Simulation summary

LAK with a full core hole on r2SCAN geometries predicts that an O atom (neighbours Ga at 1.91 Å (which has 4 O), Zn at 1.93 Å (4 O), Zn at 2.13 Å (4 O), In at 2.18 Å (3 O); 2.52 Å from the defect) at an O vacancy (charge 0; the missing O was bonded to 3 In and 1 Zn; nearest metals In at 1.3 Å, In at 2.1 Å, Zn at 2.2 Å, In at 2.9 Å and Ga at 3.0 Å) in InGaZnO4 in the amorphous state (remark: such values missed their lab check; a learned potential made the glass) has an O K-edge XAS onset shift vs. the same atom in the defect-free structure of -0.03 eV and an O K-edge absorption centroid shift relative to the same atom without the defect of -0.17 eV.